Simulation summary

Ta3Ru5 in Pbam by r²SCAN → net magnetic moment 0.00 μB/atom
TiP2S6 in Fdd2, orthorhombic by r2SCANh → calculated least direct gap 2.32 eV, density 2.13 g/cm³, energy above competing phases -46 meV/atom
K2Pt3TiI6Cl6 in C2/m, monoclinic by r²SCAN → volume 32.2 Å³/atom
BiCuNi2O6 in Pc, monoclinic by r2SCAN+U+rVV10 → density 7.85 g/cm³, energy above competing phases 40 meV/atom
Cu20Zn3Be7O40 in P3m1, trigonal by r²SCAN → formation energy -1.11 eV/atom
Co5Al2Te3 in P-3m1 by r2SCAN+rVV10 (remark: the magnetic order is undecided) → largest atomic moment 2.16 μB, magnetisation 0.54 T, size of the spin polarisation at Fermi level 67 %, lead of parallel spins over the best other order 0.0 meV per magnetic atom
Mn3Pd4In in Pmma, orthorhombic by r²SCAN → volume 15.5 Å³/atom
CaZrAs in Cmme, orthorhombic by r²SCAN → largest atomic moment 0.26 μB, magnetisation 0.00 T, size of the spin polarisation at Fermi level 0.00 %, lead of parallel spins over the best other order -9 meV per magnetic atom
Hf7Si in P-6m2, hexagonal by r²SCAN → formation energy -0.07 eV/atom
Sn2VO6 in P21, monoclinic by r2SCAN+U+rVV10 → volume 11.2 Å³/atom
CuAuSe in Cmcm, orthorhombic by r2SCAN+rVV10 → volume 19.7 Å³/atom
CoHf2O5 in Cmc21 by PET-OMat, harmonic, on a structure that the potential relaxed and DFT didn't → lowest optical phonon at Γ (negative if imaginary) by a learned potential 24 cm⁻¹, highest phonon at Γ without the LO shift by a learned potential 769 cm⁻¹, lowest phonon among the waves that double the cell (negative if imaginary) by a learned potential 11 cm⁻¹, most imaginary phonon (negative, or 0 if there is none) by a learned potential 0 cm⁻¹, top of the phonon spectrum by a learned potential 769 cm⁻¹, mean phonon frequency by a learned potential 342 cm⁻¹
Sr3Co2O5Cl2 in Imm2, orthorhombic by r2SCAN+U+rVV10 → density 4.89 g/cm³
Bi2Mo3O12 in P21/c, (010) surface by r2SCAN+rVV10 → surface energy 0.42 J/m2
YZr4O9 in P1, triclinic by HSE → calculated band gap 0.96 eV
Pd5Te3 in Pmmn by r2SCAN+rVV10 → density 9.56 g/cm³, energy above competing phases 61 meV/atom, cohesive energy 4.03 eV/atom, states at Fermi level 0.59 per eV per atom
Hf2Ga2N in Pmmn by r²SCAN → density 11.02 g/cm³, energy above competing phases 222 meV/atom, cohesive energy 5.48 eV/atom, states at Fermi level 0.36 per eV per atom
AuCr2SbO4 in P3, trigonal by r2SCAN+U+rVV10 → density 7.37 g/cm³, energy above competing phases 55 meV/atom
Ni5B3 in Cmcm by r²SCAN → density 7.92 g/cm³, energy above competing phases 6 meV/atom, cohesive energy 5.51 eV/atom, states at Fermi level 0.35 per eV per atom
α′-FeCo, double counting: fixed, bands: r2scan, kelvin: 600 by r2SCAN+DMFT at 600 K with a fixed double counting, paramagnetic → paramagnet's gap by DMFT 0.0 eV, paramagnet's largest lasting local moment along one axis by DMFT 2.37 μB, largest instantaneous local moment along one axis by DMFT 2.65 μB; vs lab value: FeCo (phase not stated): band gap 0 eV (metallic, no gap)
Mg6Ni3Fe2O12 in C2/m, monoclinic, start: HSE06 by spin-polarised G0W0 from HSE06 (with r2SCAN+U's spin-orbit coupling added) → band gap by G0W0 from HSE06 with spin-orbit coupling 4.13 eV, splitting of the conduction edge between the spins by G0W0 from HSE06 with spin-orbit coupling 2.05 eV, margin from the conduction edge up to the lowest empty d level by G0W0 from HSE06 with spin-orbit coupling 0.00 eV
LuGa3O6 in Aea2, orthorhombic by r²SCAN → formation energy -2.48 eV/atom
Li7Zr2O9 in Cm, monoclinic by r2SCAN+rVV10 → formation energy -2.48 eV/atom
BaSiO3 in P212121, orthorhombic by GW (G0W0 from r2SCAN) → calculated band gap 7.58 eV